Simulation summary

rev-vdW-DF2 run on reaction 13/2 [Al(N(CH3)2)3]2(g) + 12 Ti(CH3)Cl3(g) → Ti3Al(s) + 12 Al(N(CH3)2)2(CH3)(g) + 9 TiCl4(g) + 15/2 HN(CH3)2(g) + 15/2 CH3NCH2(g) (remark: this method missed its lab check, putting depositions too far uphill) finished: electronic reaction energy = 22.90 eV, reaction free energy with each gas at 1 bar (200 °C) = 6.67 eV, reaction free energy with each gas at 1 bar (300 °C) = 3.49 eV, reaction free energy with each gas at 1 bar (400 °C) = 0.34 eV